Q: What does DFT-r2SCAN give for La2Au3Sb (Pmm2)?
A: The nearest neighbours (Au–Au) is 2.71 Å, the nearest neighbours (Au–Sb) is 2.73 Å and the nearest neighbours (La–Au) is 3.31 Å.

Q: What does DFT-r2SCAN give for ScRhAl (P-62m)?
A: The nearest neighbours (Rh–Al) is 2.54 Å and the nearest neighbours (Sc–Rh) is 2.80 Å.

Task: estimate the DFT-r2SCAN result for CaNbF6 (C2).
Answer: nearest neighbours (Nb–F) 1.98 Å and nearest neighbours (Ca–F) 2.26 Å

Q: What does DFT-r2SCAN give for YTi2Pd8 (C2/m)?
A: The nearest neighbours (Ti–Pd) is 2.63 Å and the nearest neighbours (Y–Pd) is 2.83 Å.

Task: estimate the DFT-r2SCAN result for K2NbTe3O12 (R-3m).
Answer: nearest neighbours (Te–O) 1.93 Å, nearest neighbours (Nb–O) 1.98 Å and nearest neighbours (K–O) 3.13 Å

Task: estimate the r²SCAN+rVV10 result for Fr2Na3Cl5 (Immm).
Answer: nearest neighbours (Na–Cl) 2.69 Å and nearest neighbours (Fr–Cl) 3.58 Å

Q: What does DFT-r2SCAN give for EuCrOsO6 (P-31c)?
A: The nearest neighbours (Os–O) is 1.92 Å, the nearest neighbours (Cr–O) is 1.94 Å and the nearest neighbours (Eu–O) is 2.39 Å.

Task: estimate the r²SCAN+U result for Ba6PuO8 (Fm-3m).
Answer: nearest neighbours (Pu–O) 2.27 Å and nearest neighbours (Ba–O) 2.73 Å

Q: What does DFT-r2SCAN give for MgIn4Ga (Pmmm)?
A: The nearest neighbours (In–Ga) is 3.03 Å, the nearest neighbours (In–In) is 3.09 Å and the nearest neighbours (Mg–In) is 3.13 Å.

Q: What does DFT-r2SCAN give for ScZrBi (P4/nmm)?
A: The nearest neighbours (Sc–Bi) is 3.00 Å and the nearest neighbours (Zr–Zr) is 3.03 Å.

Q: What does DFT-r2SCAN give for Ag7Au3Al (P3m1)?
A: The nearest neighbours (Au–Al) is 2.69 Å, the nearest neighbours (Ag–Au) is 2.83 Å and the nearest neighbours (Ag–Ag) is 2.84 Å.

Q: What does DFT-r2SCAN give for ZrZnSb2 (Amm2)?
A: The nearest neighbours (Zn–Sb) is 2.70 Å and the nearest neighbours (Zr–Zn) is 2.92 Å.

Task: estimate the DFT-r2SCAN result for Y4SbPS2 (P2/m).
Answer: nearest neighbours (Y–S) 2.78 Å, nearest neighbours (Y–P) 2.83 Å and nearest neighbours (Y–Sb) 2.96 Å

Task: estimate the DFT-r2SCAN result for CuMgPt2O6 (Cmmm).
Answer: nearest neighbours (Cu–O) 1.89 Å, nearest neighbours (Pt–O) 2.01 Å and nearest neighbours (Mg–O) 2.13 Å

Task: estimate the DFT-r2SCAN result for ZnSbF5 (Cc).
Answer: nearest neighbours (Zn–F) 1.94 Å and nearest neighbours (Sb–F) 1.98 Å

Q: What does DFT-r2SCAN give for AgAu3Zn6 (P21/m)?
A: The nearest neighbours (Au–Zn) is 2.69 Å, the nearest neighbours (Ag–Zn) is 2.72 Å and the nearest neighbours (Zn–Zn) is 2.72 Å.

Q: What does DFT-r2SCAN give for HfIrZn (Cmcm)?
A: The nearest neighbours (Zn–Zn) is 2.58 Å, the nearest neighbours (Ir–Zn) is 2.64 Å and the nearest neighbours (Hf–Ir) is 2.71 Å.

Q: What does DFT-r2SCAN give for ZnRh5S8 (F-43m)?
A: The nearest neighbours (Rh–S) is 2.34 Å and the nearest neighbours (Zn–S) is 2.35 Å.

Task: estimate the r²SCAN+U result for SrPb2NpO6 (R3).
Answer: nearest neighbours (Np–O) 2.07 Å, nearest neighbours (Sr–O) 2.43 Å and nearest neighbours (Pb–O) 2.53 Å

Task: estimate the DFT-r2SCAN result for BaPbP2O7 (Pnma).
Answer: nearest neighbours (P–O) 1.52 Å, nearest neighbours (Pb–O) 2.43 Å and nearest neighbours (Ba–O) 2.68 Å

Task: estimate the DFT-r2SCAN result for La2YAu2Zn2Si4 (Immm).
Answer: nearest neighbours (Si–Si) 2.32 Å, nearest neighbours (Zn–Si) 2.41 Å, nearest neighbours (Au–Si) 2.56 Å, nearest neighbours (Y–Zn) 3.15 Å and nearest neighbours (La–Si) 3.22 Å

Q: What does r²SCAN+rVV10 give for Cs6AtBr5 (C2/m)?
A: The nearest neighbours (Cs–Br) is 3.52 Å and the nearest neighbours (Cs–At) is 3.81 Å.

Task: estimate the r²SCAN+rVV10 result for Sr3YS4 (Cmmm).
Answer: nearest neighbours (Y–S) 2.82 Å and nearest neighbours (Sr–S) 2.93 Å

Task: estimate the DFT-r2SCAN result for La2Mg3Cu2Al (Cm).
Answer: nearest neighbours (Cu–Al) 2.57 Å, nearest neighbours (Mg–Cu) 2.61 Å and nearest neighbours (La–Cu) 2.86 Å